* reaction Co(tmeda)Cl* + Al(CH3)3Cl* → Co(tmeda)(CH3)Cl* + Al(CH3)2Cl* on Al/Co-terminated CoAl(110), tmeda: tetramethylethylenediamine: harmonic transition-state theory on optB88-vdW//rev-vdW-DF2 (remark: the same calculation in rev-vdW-DF2 missed its lab check on barriers; only an estimate, as no saddle converged) log10 of the reverse rate coefficient in s⁻¹ per surface site at 300 °C, for unit coverages of the reacting species 6.2
* the reaction NH2* + O* → NH* + OH* on Ni-terminated δ-Ni2Si(100) (axes b < a < c): harmonic transition-state theory on optB88-vdW//rev-vdW-DF2 (remark: the same calculation in rev-vdW-DF2 missed its lab check on barriers) log10 of the reverse rate coefficient in s⁻¹ per surface site at 300 °C, for unit coverages of the reacting species 10.8
* the reaction Ru(tmm)(CO)2* → Ru(CO)2* + tmm* on Al-terminated RuAl(100), tmm: trimethylenemethane: harmonic transition-state theory on RPBE//rev-vdW-DF2 log10 of the reverse rate coefficient in s⁻¹ per surface site at 300 °C, for unit coverages of the reacting species 5.8
* decomposition SiH2Cl2* → SiH2Cl* + Cl* over Si-terminated PtSi(011), indexed with b < a < c: harmonic transition-state theory on RPBE//rev-vdW-DF2 log10 of the reverse rate coefficient in s⁻¹ per surface site at 300 °C, for unit coverages of the reacting species -4.8, base-10 logarithm of the reactive sticking coefficient at 300 °C -11.4